compound	space group	case	theory	remark	result
Ti<sub>2</sub>CoNiSi<sub>2</sub>	Pmc2<sub>1</sub>, No. 26	(010) surface plane, 20.7 Å film	r²SCAN+rVV10	-	work function Φ 3.78 eV
Ba<sub>2</sub>GaAsP	Pmmn, No. 59	-	rMS-RPBEl	doubtful: it includes the strain energy of another functional's geometry	formation energy -0.90 eV/atom
TiIr<sub>2</sub>Ga	I4/mmm, No. 139	(100) surface plane, 6.1 Å film	r²SCAN+SOC	-	density of electronic states g(E) within roughly 0.2 eV on either side of the Fermi level 0.800 states/eV per atom
SrCrMn2F8	Cmmm	(100) surface, 3.5 Å film	PBEsol	not the ground state	max. atomic spin moment m<sub>s</sub> 4.162 Bohr magnetons
CaPtZnAl<sub>2</sub>	I4mm, No. 107	-	r²SCAN+rVV10	-	average volume per atom 18.9 A^3/atom
ScHfZn<sub>2</sub>	Fm-3m, No. 225	-	PET-OMAD-S (machine-learned potential)	-	Hill-averaged shear modulus G<sub>H</sub> 45.38 GPa; Young's modulus (Voigt–Reuss–Hill average) 117.7 GPa; elastic stiffness constant C<sub>11</sub> 125.2 GPa; elastic stiffness constant C<sub>12</sub> 81.90 GPa; elastic stiffness constant C<sub>44</sub> 74.15 GPa; ν<sub>VRH</sub> 0.296
ZrAg<sub>2</sub>	I4/mmm, No. 139	(100) surface plane, 5.3 Å film	HSEsol	doubtful: it includes the strain energy of another functional's geometry	surface formation energy 1.71 J/m^2
theta-TaN	P-6m2	Ir substituting for Ta, 1 in 18	r²SCAN	-	substitutional energy 4.87 eV